Simulation summary

BrF5 (space group Pnma)
functional: r2SCAN+rVV10
net moment: 0.00 μB/atom

YFeIr (space group Imma)
functional: r2SCAN
self-consistent anisotropy field in r2SCAN: 10.8 T
self-consistent magnetic hardness κ in r2SCAN: 2.98
self-consistent bound on the energy product in r2SCAN: 73 kJ/m³
magnetisation μ0M in r2SCAN: 0.60 T